| formula | symmetry | functional | volume [Å³ per atom] |
|---|---|---|---|
| Ti3Sn | Pm-3n | DFT (PBE) | 18 |